Simulation summary

Formula & Space group & Method & Result \\
\hline
rhombohedral TlCdAsSe & R3m, No. 160 & DFT-LDA & volume 28.2 Å³ per atom \\
Sn3SiGe4 & R3m & r²SCAN-L & volume 27.1 Å³ per atom \\
Hf3Mn2Pd & P4/mmm & r²SCAN-L & formation energy -0.36 eV per atom \\
AlLa2Y & I-4m2 & GGA-PBEsol & volume 28.0 Å³ per atom \\
monoclinic ordered Cs₀.₅Na₀.₅InBr₂ & P2/m, No. 10 & r2SCAN meta-GGA & mean distance from the Cs site to its 6 nearest neighbours 3.476 Å \\
monoclinic ordered Ba₂Si₀.₅Ge₀.₅S₂Se₂ & Pm, No. 6 & GGA-PBEsol & bulk modulus 32 GPa \\
rhombohedral Ga₂CuSc & R3̄m, No. 166 & GGA-PBEsol & bulk modulus 93 GPa \\
orthorhombic ordered Zr₀.₅Ti₀.₅Si & Amm2, No. 38 & HSE06 hybrid DFT & formation energy -0.88 eV per atom \\